Simulation summary

[HSE06 hybrid DFT] m-HfO2, complex of W incorporated on the Hf sublattice and Sc incorporated on the Hf sublattice, charge +2, spin 1/2, about C1 symmetry, nucleus: O with 3 Hf at 2.04 to 2.18 Å, 2.74 Å from the atom with the most spin (remark: the sign means little, as η is near 1): ¹⁷O nuclear quadrupole coupling e²Qq/h = -1.40 MHz, nuclear quadrupole coupling asymmetry η = 0.97
[r2SCAN on HSE06 geometries] monoclinic ZrO2 in #14, complex of Ge incorporated on the Zr sublattice and F incorporated on the O sublattice, charge 0, spin 1/2, on the O site with 3 Zr at a mean 2.09 Å, about C1 symmetry, nucleus: O with 3 Zr at 2.11 to 2.19 Å, 2.43 Å from the atom with the most spin (remark: this charge is never the stable one): ¹⁷O nuclear quadrupole coupling e²Qq/h = -0.53 MHz, Voronoi spin population of the atom = 0.057 electrons
[DD-PBE0 on HSE06 geometries] sapphire (Al2O3), Ag incorporated on the Al sublattice, charge -1, spin 1/2, about C1 symmetry, nucleus: O with 3 Al at 1.81 to 1.95 Å and 1 Ag at 2.02 Å, 2.02 Å from the atom with the most spin (remark: the sign means little, as η is near 1): ¹⁷O nuclear quadrupole coupling e²Qq/h = 2.58 MHz
[r2SCAN on HSE06 geometries] HfZrO4 in #7, complex of Sc incorporated on the Hf sublattice and F incorporated on the O sublattice, polar orthorhombic phase, Hf and Zr in alternate (001) planes, charge -1, spin 1/2, on the O site with 2 Hf and 1 Zr at a mean 2.11 Å, about C1 symmetry, nucleus: O with 2 Hf at 2.13 to 2.27 Å and 2 Zr at 2.14 to 2.17 Å, 2.17 Å from the atom with the most spin: ¹⁷O nuclear quadrupole coupling e²Qq/h = 1.15 MHz, Voronoi spin population of the atom = 0.064 electrons